Computed values

crystal & space group & case & theory & result \\
\hline
lutetium monosulfide (LuS) & P63/mmc, No. 194 & (10-10) surface plane, 15.7 Å film & vdW-DF2 & Fermi-level density of states 0.716 states/eV per atom \\
Al4GaAs4Sb & R3m, No. 160 & - & PBE & theoretical band gap 0.52 eV \\